Calculated properties

r2SCAN+rVV10+SOC predicts that a neutral Au-on-Ga antisite defect (Au<sub>Ga</sub>) (site 2 of 3) in Au1 Ca4 Ga3 in #25 (32-atom cell, from the pure elements) (remark: doubtful: it includes the strain energy of another functional's geometry) has an E<sub>form</sub> of -0.3 eV. TPSS gives a neutral Si monovacancy (V<sub>Si</sub>) (next to 4 Si) in ordered Ge<sub>0.375</sub>Si<sub>0.625</sub> in #121 (64-atom cell, Ge-rich) (remark: doubtful: it includes the strain energy of another functional's geometry) an E<sub>form</sub> of 3.4 eV. LDA predicts that a neutral Te monovacancy (V<sub>Te</sub>) (site 2 of 6) in ordered Hg<sub>0.5</sub>Zn<sub>0.5</sub>Te in #1 (24-atom cell, from the pure elements) (remark: doubtful: it includes the strain energy of another functional's geometry) has an E<sub>form</sub> of 2.1 eV. LDA gives neutral interstitial As (As<sub>i</sub>) in Al2 As6 Ga3 In1 in #1 (24-atom cell, from the pure elements) (remark: doubtful: it includes the strain energy of another functional's geometry) an E<sub>form</sub> of 2.7 eV. r2SCAN gives a neutral C interstitial defect (C<sub>i</sub>) in Au1 Bi5 Ca8 in #82 (28-atom cell, from the pure elements) an E<sub>form</sub> of 3.1 eV. r2SCAN+D3(BJ) gives a neutral Cd-on-Zn antisite defect (Cd<sub>Zn</sub>) (site 3 of 3) in Cd3 Hg1 S7 Zn3 in #160 (42-atom cell, from the pure elements) (remark: doubtful: it includes the strain energy of another functional's geometry) an E<sub>form</sub> of 0.1 eV. PBEsol gives a neutral Mo-on-Te antisite defect (Mo<sub>Te</sub>) (site 2 of 6) in Mo3 S2 Te6 W1 in #8 (24-atom cell, from the pure elements) (remark: doubtful: it includes the strain energy of another functional's geometry) an E<sub>form</sub> of 4.0 eV. PBEsol predicts that a neutral Sn monovacancy (V<sub>Sn</sub>) in ordered Sn<sub>0.2</sub>Ge<sub>0.2</sub>Si<sub>0.6</sub> in #12 (30-atom cell, from the pure elements) has an E<sub>form</sub> of 1.5 eV. HSE06 gives a neutral Ta monovacancy (V<sub>Ta</sub>) (next to 6 Mo and 8 Ta) in Mo2 Ta3 in #166 (35-atom cell, Ta-rich) (remark: doubtful: it includes the strain energy of another functional's geometry) an E<sub>form</sub> of 5.8 eV. r2SCAN+D4 gives a neutral Cd monovacancy (V<sub>Cd</sub>) in Cd2 Mg2 S3 Se1 in #65 (32-atom cell, from the pure elements) an E<sub>form</sub> of 3.2 eV. r2SCAN gives a neutral Zn-on-Rh antisite defect (Zn<sub>Rh</sub>) in La2 Rh3 Zn1 in #166 (24-atom cell, from the pure elements) an E<sub>form</sub> of 0.8 eV. HSE06 predicts that a neutral S monovacancy (V<sub>S</sub>) in Hg4 S1 Se2 Te1 in #121 (32-atom cell, from the pure elements) (remark: doubtful: it includes the strain energy of another functional's geometry) has an E<sub>form</sub> of 2.2 eV. HSE06 predicts that neutral interstitial Sn (Sn<sub>i</sub>) in Cl2 Sn1 in #12 (27-atom cell, Cl-rich) (remark: doubtful: it includes the strain energy of another functional's geometry) has an E<sub>form</sub> of 4.4 eV. PBEsol predicts that a neutral O vacancy (3-fold site) in Sc6BiO12 in R-3 (38-atom cell, from the pure elements) has an E<sub>form</sub> of -0.6 eV. MS0 gives a neutral Ta monovacancy (V<sub>Ta</sub>) (site 2 of 3) in C2 Mo1 Ta3 in #156 (24-atom cell, from the pure elements) (remark: doubtful: it includes the strain energy of another functional's geometry) an E<sub>form</sub> of 4.9 eV. r2SCAN+D3(BJ)-ATM+SOC gives a neutral S-on-Mg antisite in MgZn2SSe2 in I-4m2 (54-atom cell, from the pure elements) (remark: doubtful: it includes the strain energy of another functional's geometry) an E<sub>form</sub> of 4.7 eV. PET-OMAD-S (machine-learned potential) gives a neutral Si interstitial in HfSiS in P4/nmm (24-atom cell, from the pure elements) an E<sub>form</sub> of 4.7 eV. r2SCAN predicts that a neutral Cd monovacancy (V<sub>Cd</sub>) (site 2 of 8) in ordered CdS<sub>0.5</sub>Se<sub>0.5</sub> in #160 (48-atom cell, from the pure elements) has an E<sub>form</sub> of 4.3 eV. HSE06 gives a neutral In monovacancy (V<sub>In</sub>) (site 3 of 4) in As5 In7 Sb2 in #119 (28-atom cell, from the pure elements) (remark: doubtful: it includes the strain energy of another functional's geometry) an E<sub>form</sub> of 2.9 eV. PET-MAD-S 1.6 (machine-learned potential) predicts that a neutral Ge-on-Sn antisite defect (Ge<sub>Sn</sub>) in ordered Sn<sub>0.125</sub>Ge<sub>0.75</sub>Si<sub>0.125</sub> in #146 (32-atom cell, from the pure elements) has an E<sub>form</sub> of 0.6 eV. r2SCAN+D3(BJ)-ATM gives a neutral Cu monovacancy (V<sub>Cu</sub>) in Cu4 Nb4 Si4 Ta1 in #87 (26-atom cell, from the pure elements) an E<sub>form</sub> of 1.4 eV. PET-OMat-S (machine-learned potential) predicts that a neutral H interstitial defect (H<sub>i</sub>) in Co1 Cu2 Pd9 in #123 (48-atom cell, from the pure elements) (remark: not the ground state) has an E<sub>form</sub> of -0.1 eV. PBEsol predicts that a neutral Si vacancy (site 2 of 5) in WTi7Si5Ge3 in Pm (32-atom cell, from the pure elements) has an E<sub>form</sub> of 2.2 eV. PET-OMat-S (machine-learned potential) gives a neutral Na interstitial in spinel CdIn2O4 in Fd-3m (28-atom cell, from the pure elements) an E<sub>form</sub> of 0.4 eV. OFR2 predicts that a neutral Pt monovacancy (V<sub>Pt</sub>) (next to 6 Mg and 6 Pt) in Mg1 Pt2 in #141 (24-atom cell, Mg-rich) (remark: doubtful: it includes the strain energy of another functional's geometry) has an E<sub>form</sub> of 1.1 eV. HSE06 predicts that a neutral B monovacancy (V<sub>B</sub>) (site 3 of 3) in Al1 B2 P3 in #25 (48-atom cell, from the pure elements) (remark: doubtful: it includes the strain energy of another functional's geometry) has an E<sub>form</sub> of 3.1 eV. rMS-RPBEl gives a neutral Cu vacancy in KCuF3 in Pm-3m (40-atom cell, from the pure elements) (remark: doubtful: it includes the strain energy of another functional's geometry) an E<sub>form</sub> of 1.2 eV. PET-OMat-S (machine-learned potential) gives a neutral Mg monovacancy (V<sub>Mg</sub>) in C2 Mg1 Zr3 in #194 (36-atom cell, from the pure elements) an E<sub>form</sub> of 1.5 eV. PET-OMAD-S (machine-learned potential) gives a neutral Mg monovacancy (V<sub>Mg</sub>) in Mg1 Pt2 Zr2 in #127 (30-atom cell, from the pure elements) an E<sub>form</sub> of 2.1 eV. PBEsol predicts that a neutral Li interstitial in Ba3Sc2O7 in I4/mmm (60-atom cell, from the pure elements) (remark: doubtful: a missing or small moment may come from starting with too little spin, or none) has an E<sub>form</sub> of -2.3 eV. optPBE-vdW gives a neutral Cl vacancy in NaSnF2Cl in P21/m (30-atom cell, from the pure elements) (remark: doubtful: it includes the strain energy of another functional's geometry) an E<sub>form</sub> of 3.7 eV. PBEsol gives a neutral Tl monovacancy (V<sub>Tl</sub>) in Dy1 Tl1 in #221 (32-atom cell, Tl-rich) (remark: doubtful: the cells may be in different spin or electronic states, so their differences needn't come from the stated change) an E<sub>form</sub> of -0.4 eV.